{"compound": "baddeleyite-type HfO2", "system": "substitutional Y on the Hf site next to a Li interstitial defect, charge -1, spin 1/2, about C1 symmetry, nucleus: O with 4 Hf at 2.11 to 2.25 Å, 2.14 Å from the atom with the most spin", "method": "HSE06", "remark": "this charge is never the stable one", "Fermi contact hyperfine coupling a_iso of ¹⁷O [MHz]": -3.69, "anisotropic ¹⁷O hyperfine coupling constant b (A∥ = a + 2b) [MHz]": -6.99, "electric quadrupole interaction constant eQV_zz/h of O-17 [MHz]": -0.67, "asymmetry parameter η": 0.47, "integrated spin magnetization in the atom's Voronoi volume [electrons]": 0.088, "p-projected spin magnetization within the atom's PAW sphere [electrons]": 0.020}
{"compound": "monoclinic ZrO2", "space_group": "P21/c", "system": "Al on Zr's site next to N on O's site, charge +1, spin 1/2, on the O site with 3 Zr at a mean 2.09 Å, about C1 symmetry, nucleus: O with 1 N at 1.39 Å and 3 Zr at 2.16 to 2.37 Å, 1.39 Å from the atom with the most spin", "method": "r2SCAN on HSE06 geometries", "remark": "this charge is never the stable one; in a test radical the isotropic part was over 25% off the all-electron value", "Fermi contact hyperfine coupling a_iso of ¹⁷O [MHz]": -24.1, "anisotropic ¹⁷O hyperfine coupling constant b (A∥ = a + 2b) [MHz]": -24.1}